Compound  Case  Functional  Remark  Result
Si  Sc interstitial, charge +2, spin 1/2, about C3v symmetry, nucleus: Si with 4 Si at 2.34 to 2.48 Å and 1 Sc at 2.83 Å, 2.83 Å from the atom with the most spin, mean of 3 alike  HSE06  the isotropic part lacks core polarization  isotropic hyperfine constant a(²⁹Si) -5.99 MHz; ²⁹Si anisotropic hyperfine parameter b (with A∥ = a + 2b) -7.84 MHz
anatase TiO2  Fe substituting for Ti, charge 0, spin 2, about D2d symmetry, nucleus: Ti with 6 O at 1.88 to 2.01 Å, 3.04 Å from the atom with the most spin, mean of 4 alike  PBEsol on HSE06 geometries  not checked against measurements  quadrupole coupling constant eQV_zz/h for titanium-47 3.90 MHz